DFT results

We ran r2SCAN+rVV10 on the reaction Na-O + NH3 → Na-NH2 + H-O of one molecule with one Na-O bond in amorphous phase of Na2Si2O5 (representative Na–O bond of 2.24 Å, attacked Na 5-coordinated by O, leaving O bonded to 1 Si and 3 Na at 86°, 116° and 120° to the bond, transition state) (remark: a learned potential made the glass; other bonds change too; the attacked bond doesn't fully break; a higher saddle may lie on the way) and found that its Bader charge on the attacked Na atom is 0.85 e, its leaving O Bader charge is -1.52 e, its atoms-in-molecules (AIM) net charge of the molecule's nitrogen is -1.47 e and its atoms-in-molecules (AIM) net charge of the transferred hydrogen is 0.66 e.